DFT results

the (110) cubic MgScRhPt surface (F-43m) (6.7 Å thick film) was studied in r2SCAN, where its E_vac − EF equals 4.2 eV. the (11-20) rhombohedral V2AlN surface (R-3m) (4.3 Å thick film) was studied in PBEsol, where its E_vac − EF equals 3.9 eV. The (11-20) surface of BaAu3Si (R3m) (6.8 Å film) was studied in HSE03 (remark: doubtful: the cells may differ in a second way, such as a distortion that only some of them made, so their differences needn't come from the stated change), where its E_vac − EF equals 3.7 eV. Within vdW-DF-C09, the (11-20) trigonal BaLaAu2Sn2 surface (P-3m1) (9.6 Å thick film) is found to have an E_vac − EF of 3.3 eV.